With r2SCAN ΔSCF, we obtain for the B–F complex (B_Si–F_O) in hafnon (HfSiO4) (charge 0, atom: F with 2 Hf at 2.08 to 2.21 Å, 1 B at 2.25 Å and 2 O at 2.39 to 2.45 Å, part of the defect) (remark: such values missed their lab check, which had only other elements) a F 1s XPS chemical shift vs. F on the O site (q = +1) of -3.04 eV, an initial-state contribution to the F 1s core-level shift relative to substitutional F on the O site in charge state +1 of -2.65 eV and a F 1s XPS shift due to final-state effects (referenced to fluorine substituting for oxygen in the +1 charge state) of -0.39 eV.
With HSE06 on r2SCAN geometries, we obtain for 4H-SiC (P63mc) with Zn on 6.25% of the Si sites (3.0×10²¹ cm⁻³) (periodic array of neutral dopants, site beside 4 C (hexagonal), at the undoped r2SCAN lattice, site symmetry 3m, no spin-orbit coupling) (remark: not checked against measurements; another form is close in energy, and other methods may prefer it; its carriers are neither clearly free nor bound) a shift due to doping of the lowest-lying minority-spin state of the split conduction band minimum (CBM) of 0.054 eV, a spectral weight of the lowest minority-spin CBM-derived level of 22 %, a ΔE on doping, 2nd-lowest split CBM level (minority spin) of 0.169 eV, a minority-spin spectral weight carried by the second-lowest level arising from the splitting of the conduction band minimum (CBM) of 34 %, a doping-induced shift of the third-lowest level into which the conduction band edge splits, minority spin of 0.483 eV and a spectral weight of the third-lowest level into which the conduction band edge splits, minority spin of 28 %.